With PET-OMAD-S+D3(BJ) (machine-learned potential), we obtain for a two-dimensional crystal of gallium(II) sulfide (GaS) in R-3m (1-layer-thick film) an energy of cleavage of 0.4 J/m². Calculations on a two-dimensional crystal of W2MoS6 in Cm (3-layer slab) with rVV10 yield an energy of cleavage of 0.5 J/m². With PBEsol+D3(BJ), we obtain for a two-dimensional crystal of PbHgSeTe in P63mc (2-layer slab) an energy of cleavage of 0.6 J/m². With r²SCAN+D3(BJ), we obtain for a sheet of 3R-TaS2 in R3m (1 layer) an energy of cleavage of 0.4 J/m². Calculations on a two-dimensional crystal of trigonal antimony triiodide (1-layer-thick film) with r²SCAN+D3(BJ) yield an energy of cleavage of 0.2 J/m². Calculations on a two-dimensional crystal of ordered In0.5Ga0.5Te in P63mc (2-layer slab) with PET-OMat-S+D3(BJ) (machine-learned potential) yield an energy of cleavage of 0.3 J/m². With PBE+D3, we obtain for a two-dimensional crystal of InGaSeTe in R3m (2-layer slab) an energy of cleavage of 0.3 J/m². With DFT (LDA), we obtain for a two-dimensional crystal of 3R-molybdenum disulfide in R3m (3-layer slab) an energy of cleavage of 0.4 J/m². With PBE+D3(BJ), we obtain for a two-dimensional crystal of ordered Bi2Se1.5Te1.5 in P2/m (2-layer slab) an energy of cleavage of 0.4 J/m². Calculations on a sheet of WSSe in R3m (1 layer) with PET-OMat-S+D3(BJ) (machine-learned potential) yield an energy of cleavage of 0.6 J/m². Calculations on a sheet of BiSbSe3 in R3m (2 layers) with PBE+D3(BJ) yield an energy of cleavage of 0.4 J/m². With PBE+D3(BJ), we obtain for a two-dimensional crystal of molybdenum ditelluride (MoTe2) in P21/m (2-layer slab) an energy of cleavage of 0.6 J/m².